Formula, Symmetry, Theory, Total magnetic moment per atom [μB per atom]
BFe2Ga, P-6m2, DFT-r2SCAN, 1.04